Calculated properties

Compound; Symmetry; Method; Result
Ce2W2N5H; #38; DFT (r2SCAN); "W–N nearest-neighbor distance 1.92 Å; W–H nearest-neighbor distance 1.98 Å; Ce–H nearest-neighbor distance 2.48 Å; Ce–N nearest-neighbor distance 2.56 Å"
In2BiAs; #122; r²SCAN+rVV10; "In–As nearest-neighbor distance 2.65 Å; In–Bi nearest-neighbor distance 2.89 Å"
Ca4MgAu; F-43m; DFT (r2SCAN); "Ca–Au nearest-neighbor distance 3.01 Å; NN Mg–Mg separation 3.20 Å; Ca–Mg nearest-neighbor distance 3.58 Å"
NiPtGeO6; #163; r²SCAN+U; "Ge–O nearest-neighbor distance 1.89 Å; Pt–O nearest-neighbor distance 1.97 Å; Ni–O nearest-neighbor distance 2.06 Å"
Pt2CuB; Cmcm; DFT (r2SCAN); "Pt–B nearest-neighbor distance 2.17 Å; Cu–B nearest-neighbor distance 2.19 Å"
Sc8Sb; #139; DFT (r2SCAN); "Sc–Sb nearest-neighbor distance 3.15 Å; NN Sc–Sc separation 3.17 Å"
Y2VPt3Ge4; P-4m2; DFT (r2SCAN); "Pt–Ge nearest-neighbor distance 2.45 Å; V–Ge nearest-neighbor distance 2.54 Å; Y–Ge nearest-neighbor distance 3.17 Å"
WMo2Cr; #216; DFT (r2SCAN); "NN Mo–Mo separation 2.67 Å; W–Cr nearest-neighbor distance 2.67 Å; W–Mo nearest-neighbor distance 2.67 Å"
C19H18N2O; #2; r²SCAN+rVV10; "C–H nearest-neighbor distance 1.08 Å; C–N nearest-neighbor distance 1.28 Å; C–O nearest-neighbor distance 1.36 Å; NN C–C separation 1.37 Å"
lithium tetramolybdate; #2; DFT (r2SCAN); "Mo–O nearest-neighbor distance 1.68 Å; Li–O nearest-neighbor distance 1.92 Å"
Pb2Ac2O7; Fd-3m; DFT (r2SCAN); "Pb–O nearest-neighbor distance 2.20 Å; Ac–O nearest-neighbor distance 2.43 Å"
Cs4Mg3H10; #64; DFT (r2SCAN); "Mg–H nearest-neighbor distance 1.89 Å; Cs–H nearest-neighbor distance 3.02 Å"